First-principles data

1. Rb2BrCl5 [P21/m], (110) surface: r2SCAN+rVV10 E_surf 0.23 J m-2
2. tetragonal silicon monophosphide [I4/m], (1 3 0) slab: r2SCAN (remark: perhaps lowered by a distortion) E_surf 0.96 J m-2
3. Ti3CN [C2/m], (010) surface: r2SCAN E_surf 2.61 J m-2
4. Cu2ZnSnTe2Se2 [C2], (111) surface: r2SCAN+rVV10 E_surf 0.51 J m-2
5. Mg5Ni5Sb [P3m1], (0001) surface, no spin: r2SCAN E_surf 0.96 J m-2
6. trigonal Cl12MnV5 [P-3m1], (0001) slab: r2SCAN+U+rVV10 E_surf 0.73 J m-2
7. monoclinic LaS4SbTl2 [C2], (1 0 0) slab: r2SCAN+rVV10 E_surf 0.29 J m-2
8. orthorhombic phosphoryl nitride [P212121], (0 0 1) slab: r2SCAN E_surf 1.05 J m-2